Computed values

Compound; Theory; Remark; n-type SBH [eV]; p-type SBH [eV]; experiment
TiAl₃(101) [I4/mmm]/HfS₂(0001) [P-3m1] contact; r²SCAN+rVV10 with HSE06 band edges; this method failed a lab check: a barrier's change between two metals on one substrate; 0.232; 1.61; -
P63/mmc La(0001) on Fm-3m CaF2(111), fit 2; r²SCAN+rVV10 with HSE06 band edges; this method failed a lab check: a barrier's change between two metals on one substrate; 1.92; 7.58; -
Al(110) [Fm-3m]/LiAlSi(110) [F-43m] contact; r²SCAN+rVV10 with HSE06 band edges; this method failed a lab check: a barrier's change between two metals on one substrate; 0.161; 0.303; -
Pd/In₂AsP(110) interface; r²SCAN with HSE06 band edges; "this method failed a lab check: a barrier's change between two contacts on one III–V crystal; this method failed a lab check: a barrier's change between two nitrides or other such compounds on Si or Ge"; -0.0450; 0.796; -
Nb₃Pt(110) [Pm-3n]/Ca₂Al₂O₅(010) [Ima2] contact; r²SCAN+rVV10 with HSE06 band edges; this method failed a lab check: a barrier's change between two metals on one substrate; 1.12; 4.17; -
Fm-3m Ca(110) on P63/mmc BaNiO3(10-10); r²SCAN+rVV10 with HSE06 band edges; this method failed a lab check: a barrier's change between two metals on one substrate; 0.625; 2.57; -
CuZn(110)/ZrS₃ monolayer junction; r²SCAN+rVV10 with HSE06 band edges; this method failed a lab check: a barrier's change between two contacts, against spectra; 0.0361; 1.99; -
Pt/Si(110) interface; r²SCAN with HSE06 band edges; -; 0.659; 0.460; "Pt on Si: Schottky barrier for electrons 0.9 eV (n-type), Schottky barrier for holes 0.25 eV (p-type; thin platinum silicide layer forms at interface)"
TiAl₃(001) [I4/mmm]/CaCN₂(01-12) [R-3m] contact; r²SCAN+rVV10 with HSE06 band edges; this method failed a lab check: a barrier's change between two metals on one substrate; 1.69; 3.16; -
Mo(110) [Im-3m]/YPO₄(100) [I4₁/amd] contact, lattice match 2; r²SCAN+rVV10 with HSE06 band edges; this method failed a lab check: a barrier's change between two metals on one substrate; 3.28; 4.59; -
Rh/Ge(111) interface; r²SCAN with HSE06 band edges; -; 0.665; -0.0121; "Rh on Ge: Schottky barrier for electrons 0.4 eV (300 K, n-type; average where reported values spread)"
Nb₃Ge(110) [Pm-3n]/BN(110) [F-43m] contact; r²SCAN+rVV10 with HSE06 band edges; this method failed a lab check: a barrier's change between two metals on one substrate; 2.99; 2.80; -